Within LDA, ZrO$_{2}$:(Ba,W) in the polar Pca2₁ phase, on 3.12% and 3.12% of cation sites respectively (σ = 0, Zr$_{30}$BaWO$_{64}$ SQS (one configuration), monodomain, direction 1 = longest axis, direction 3 = +P defined from the fluorite structure) (remark: not checked against measurements) is found to have a piezoelectric constant d33,f of a clamped film (along c) of -6.44 pm/V.

Within r2SCAN+rVV10, neodymium-doped ZrO$_{2}$ in the polar Pca2_1 phase, Nd on 6.25% of cation sites with compensating V_O on 1.56% of O sites (film orientation (001), biaxial strain 0%, alloy model: one Zr$_{30}$Nd$_{2}$O$_{63}$ SQS, domain state: single, tensor axes: 1 = long axis, 3 = P direction from the fluorite reference) (remark: not checked against measurements) is found to have a piezoelectric constant d33,f of a clamped film (along its normal) of -4.95 pm/V.

Within LDA, polar orthorhombic (Pca21) HfO2 with Ga on 9.38% of the cation sites and V on 9.38% of the cation sites (stress-free, one quasi-random Hf26Ga3V3O64 cell, single domain, axis 1 the long one and 3 along the polarization as counted from fluorite) (remark: not checked against measurements; functionals disagree widely) is found to have a piezoelectric constant d33,f of a clamped film (along c) of -5.32 pm/V.

Within r2SCAN+rVV10, calcium-doped wurtzite ZnS (41.7% of cation sites) (fully relaxed, single Zn$_{28}$Ca$_{20}$S$_{48}$ SQS, single domain) (remark: not checked against measurements) is found to have a piezoelectric constant d33,f of a clamped film (along c) of 19.71 pm/V.

cadmium-doped wurtzite ZnO (8.33% of cation sites) ((0001)-oriented film at +2% biaxial strain, single Zn$_{44}$Cd$_{4}$O$_{48}$ special quasirandom structure, monodomain) was studied in r2SCAN+rVV10 (remark: this method missed its lab check), where its piezoelectric constant d33,f of a clamped film (along its normal) equals 10.04 pm/V.

germanium-doped Hf$_{0.75}$Zr$_{0.25}$O$_{2}$ in the polar Pca2_1 phase, Ge on 6.25% of cation sites (σ = 0, Hf$_{23}$Zr$_{7}$Ge$_{2}$O$_{64}$ SQS (one configuration), monodomain, direction 1 = longest axis, direction 3 = +P defined from the fluorite structure) was studied in LDA (remark: not checked against measurements), where its piezoelectric constant d33,f of a clamped film (along c) equals -4.29 pm/V.